- clean W(110) compared with amorphous SiO2 with an OH density of 4.1 nm⁻², initial uptake of methoxo(methyl)bis(methylcyclopentadienyl)hafnium after the inhibitor aniline (100 Pa; a full layer wherever it stays), precursor pressure of 10 Pa: transition-state theory on optB88-vdW//r²SCAN+rVV10 (no better than guessing on published processes) (remark: r2SCAN+rVV10 missed its lab check on sticking probabilities; first steps on ideal surfaces, not a film's selectivity; one patch of a glass that a learned potential made; the reference surface relaxed to a lower form; the slab has a lower form; this approach missed its lab check on selectivity; uptake on W(110) may be too high) lg of the substrate-to-substrate uptake rate ratio, W(110) divided by SiO2, T = 150 °C -2.4, lg of the substrate-to-substrate uptake rate ratio, W(110) divided by SiO2, T = 250 °C -3.5, lg of the substrate-to-substrate uptake rate ratio, W(110) divided by SiO2, T = 350 °C -4.2